First-principles data

Within G₀W₀@r2SCAN, before the exciton, MgIn2S4 in Fd-3m is found to have a theoretical QP gap E<sub>g</sub> (G₀W₀, no e–h interaction) of 3.12 eV.

Within LDA, Pt<sub>9</sub>Zn<sub>2</sub>Sb in No. 123 is found to have a crystal density of 18.76 g/cc, an energy relative to the most stable decomposition products of 1 meV/atom and a N(E<sub>F</sub>) of 0.57 per eV per atom.